DFT results

crystal, space group, case, functional, Zr self-force constant along the softest principal axis [eV/Å²], on-site force constant of Zr along the intermediate principal axis [eV/Å²], on-site IFC of Zr (stiffest axis) [eV/Å²]
wurtzite InN, P63mc, "Zr on In's site, charge +1", HSE06, 22.0, 24.2, 24.2